compound, space group, case, functional, cell volume per atom [Å3/atom]
Y3VB7, Cmcm, -, PBE, 11.7
MoTi2C2Si, P-6m2, -, AM05, 11.6
HfZrSnO6, P3m1, -, PBE, 11.1
TiNbVN3, P3m1, (11-20)-plane biaxial strain: +0.8%, CHGNet 0.3.0 (machine-learned potential), 10.0
SrCoPO2, P4/mmm, -, PET-OMat-S (machine-learned potential), 14.8
Ba2TiRuO6, Amm2, -, MACE-MPA-0 (machine-learned potential), 13.4
Ta2Nb4AsP5, Cm, +2% uniaxial strain along [010], PET-MAD-S 1.6 (machine-learned potential), 16.3
GeSb2S4, I-4m2, -, LDA, 22.0